Calculated properties

Task: estimate the r2SCAN+D3(BJ) result for CdSnO2 (Pm) (under 16 GPa pressure).
Answer: average volume per atom 13.0 Å^3/atom